HSE06 on r²SCAN geometries predicts that an O atom (bonded to 1 In, 2 Ga and 1 Zn at 1.84 to 2.39 Å) in melt-quenched amorphous InGaZnO4 (quench rate 3 K/ps) (no defects, quench #1) (remark: such values missed their lab check; a learned potential made the glass) has a quadrupole coupling C_Q of ¹⁷O of 3.23 MHz.